## magnesium orthogermanate in Imma
HLE16 results
calculated band gap: 3.89 eV
experimental value: Mg2GeO4 (spinel, Fd-3m): optical gap = 5.1 eV (film, spectroscopic ellipsometry)

## HgAlPSe in R3m
HSE06 results
calculated band gap: 1.38 eV

## LuScAu2O6 in P2/m, +4.5% (100) biaxial strain, out-of-plane dimension fixed
HISS results
calculated band gap: 2.22 eV

## InGa2AlSb4 in P-42m
r2SCAN+rVV10 results
calculated band gap: 0.49 eV

## GePb8C in R3m
HSE12 results
calculated band gap: 0.00 eV

## LaLu2F3At6 in Cm
DD-RSH-CAM results
calculated band gap: 3.72 eV

## RbBC in P63/mmc
HSEsol results
calculated band gap: 0.56 eV

## Ba4PO in P2/m
HSE06 results
calculated band gap: 0.00 eV